First-principles data

Sn4GeC3 [P-43m, #215] by r²SCAN -> enthalpy of formation 0.8 eV/atom
In, (001) film, about 12 Å thick, with Sc for the outermost In by PBEsol (remark: doubtful) -> N(E) within ~0.2 eV of EF 1.143 states/eV per atom
LaAlGe, (110) film, about 8 Å thick, with Ga for the outermost Al by r²SCAN -> work function 3.5 eV
orthorhombic Sb2Se3 [Pnma], sheet, 2 layers by r2SCAN+D3(BJ) -> energy of cleavage 0.5 J/m²
ordered W0.5Mo0.5S1.5Se0.5 [Cm, #8] by HSE06@PBE -> calculated minimum direct band gap 1.956 eV
SnO2, (100)-oriented film, roughly 11 angstroms thick by PBE+D3 -> calculated VBM–CBM gap 0.8 eV
(10-10)-oriented CoIr surface [P6_3/mmc, #194], 6.9 Å thin film by PBE (remark: not the ground state; doubtful) -> N(E) within ~0.2 eV of EF 1.572 states/eV per atom
Ga3PAsSb [P3m1, #156], Te dopant on a Sb site, dopant: Te, 11.1% by PBEsol -> a-axis length 4.062 angstrom, cell length c 9.995 angstrom, average nearest-neighbor distance at the 4-coordinate dopant site 2.673 angstrom, lattice volume change on a per-atom basis 0.531 %
MnP-type PtSi, neutral N interstitial defect, 32-atom host supercell, Si-rich regime by r²SCAN (remark: doubtful: it includes the strain energy of another functional's geometry) -> formation energy E_f 1.6 eV
damiaoite (In2Pt) by PBEsol -> a-axis length 6.373 angstrom; vs measured: a = 6.35 Å (C1 (fluorite or antifluorite type))
ordered Hf0.5Ti0.5Si2 [F222, #22], Bi dopant on a Si site (14-fold site), 1 out of 24 by PBEsol -> N(E) within ~0.4 eV of EF 0.324 states/eV per atom
ordered MoSSe0.5Te0.5 [P3m1, #156], neutral Mo-on-Te antisite, 24-atom simulation cell, with respect to the elemental phases by LDA (remark: doubtful: it includes the strain energy of another functional's geometry) -> formation energy E_f 4.3 eV